Computed values

PET-OMat-S (machine-learned potential) run on BaMoPO6 (P-31c) finished: C44 = 38.83 GPa, ν_VRH = 0.307, vL (polycrystal) = 6.121 km/s, polycrystalline shear wave velocity = 3.231 km/s, Debye temperature ΘD from the average sound velocity = 444.6 K
DFT-r2SCAN run on Na2Cd2PSb (R3m, rhombohedral) finished: lowest zone-center optical phonon frequency (negative if imaginary) = 57.55 cm^-1
MACE-MPA-0 (machine-learned potential) run on Ag2MnSiSSe3 (Cm) finished: mean atomic volume = 24.6 A^3/atom
WC run on LiOsCl6 (R-3, rhombohedral) finished: largest atomic spin magnetic moment = 1.702 Bohr magnetons